{"compound": "Cs2TlInI6", "space_group": "R-3", "method": "r²SCAN+rVV10", "mean Bader charge (Cs) [e]": 0.85, "mean Bader charge (Tl) [e]": 0.58, "mean Bader charge (In) [e]": 1.23, "mean Bader charge (I) [e]": -0.59}
{"compound": "La2MgAg4Sn3", "space_group": "P-4m2", "method": "r2SCAN", "electrons per atom (filled shells, La 5d)": 2.2, "band centre from the Fermi level (filled shells, La 5d) [eV]": -1.89, "electrons per atom (filled shells, La 4f)": 0.1, "band centre from the Fermi level (filled shells, La 4f) [eV]": -1.37, "electrons per atom (filled shells, Ag 4d)": 9.8, "band centre from the Fermi level (filled shells, Ag 4d) [eV]": -5.20}